DFT results

TiBiFe2O6 [R3], (0001)-plane biaxial strain: +3%, cell clamped out of plane / PBEsol / magnetic moment per atom 0.01 μ_B/atom